Computed values

Q: What does DFT-HSE06 give for oxygen interstitial (O_i) in a-In-Ga-Zn-O with In:Ga:Zn = 2:1:1 (site hosting a peroxide anion at net defect charge 0, cation–O distances 2.09 Å (Ga) and 2.29 Å (In) for one atom, 2.18 and 2.19 Å (both In) for the other, electron chemical potential at the CBM, ½O2 reference state) (remark: a learned potential made the glass; not checked against measurements, and a related check on crystals missed; a single hole may be bound too weakly; one site in one model)?
A: The formation energy in charge state -1 is 0.35 eV.

Task: estimate the HSE06 on r2SCAN geometries result for an H atom (neighbours Ga at 1.57 Å (which has 3 O), Zn at 1.96 Å (3 O); nearest O at 2.47 and 2.67 Å; H at 2.12 Å) at an O vacancy holding two H (charge +1; as two H on metals; the missing O was bonded to 2 Ga and 2 Zn; nearest metals Ga at 2.0 Å, Zn at 2.0 Å, Zn at 2.3 Å, Ga at 2.4 Å and Ga at 3.3 Å) in amorphous Ga-Zn oxide (Ga:Zn = 5:1) (remark: a learned potential made the glass; this form is never the stable one in HSE06).
Answer: ¹H isotropic hyperfine coupling constant 67.9 MHz, A_min(¹H) (hyperfine principal value of smallest magnitude) 62.2 MHz, principal hyperfine parameter A_ii of ¹H (second largest in magnitude) 64.0 MHz and ¹H hyperfine interaction along the principal axis of strongest coupling 77.5 MHz